First-principles data

1. Ti4GaIn (space group P-6m2): DFT (PBEsol) bulk modulus 122 GPa
2. tetragonal Ir<sub>3</sub>PtGa<sub>4</sub> (space group P4/mmm): DFT (PBEsol) bulk modulus 228 GPa
3. Mg2CoSn (space group P63/mmc): SevenNet-0 (machine-learned potential) bulk modulus 90 GPa
4. monoclinic HfTa<sub>2</sub>VC<sub>2</sub> (space group Pm): PET-OMAD-S (machine-learned potential) (remark: doubtful: the cell is unstable against strain in DFT) bulk modulus 197 GPa
5. tetragonal Pt<sub>3</sub>Ni<sub>2</sub>Ag (space group P4/mmm): PET-OMat-S (machine-learned potential) bulk modulus 184 GPa
6. rhombohedral Sr<sub>2</sub>AgO<sub>2</sub>I (space group R-3m): PET-MAD-S 1.6 (machine-learned potential) bulk modulus 50 GPa
7. orthorhombic Fe<sub>2</sub>Pd<sub>4</sub>CuPt (space group Cmmm): DFT (PBEsol) bulk modulus 204 GPa
8. triclinic In<sub>2</sub>AlGaSe<sub>4</sub> (space group P1): DFT (PBEsol) bulk modulus 22 GPa
9. MgLaCu2P2 (space group P-3m1): DFT (PBEsol) bulk modulus 93 GPa
10. hexagonal MoNi<sub>5</sub> (space group P-62m): hybrid DFT (HSE06) bulk modulus 241 GPa
11. orthorhombic ThSeF<sub>2</sub> (space group Pmmn): SevenNet-0+D3(BJ) (machine-learned potential) bulk modulus 100 GPa
12. tetragonal Ta<sub>4</sub>RuCo (space group I422): DFT (PBEsol) bulk modulus 238 GPa